Calculations on monoclinic Se2PtS6 in C2/m with r2SCAN+D3(BJ) yield a conduction-band effective mass of 0.48 mₑ.
Calculations on orthorhombic Sr2PbZr3F18 in Immm with r2SCAN (remark: doubtful: two programs disagree under PBEsol) yield a conduction-band effective mass of 3.66 mₑ.
Calculations on orthorhombic BaAl2S4 in Cccm with vdW-DF2 yield a conduction-band effective mass of 0.36 mₑ.
With r2SCAN, we obtain for Ba6HfZr3O14 in Amm2 a conduction-band effective mass of 0.55 mₑ.